w-AlN, defect pair of beryllium at the aluminum position and a nitrogen vacancy defect (Be_Al–v_N), charge -1, spin 1/2, about Cs symmetry, nucleus: Al with 3 N at 1.92 to 1.96 Å, 2.98 Å from the atom with the most spin, mean of 2 alike; PBEsol on HSE06 geometries (remark: the sign means little, as η is near 1); aluminum-27 nuclear quadrupole coupling eQV_zz/h 4.83 MHz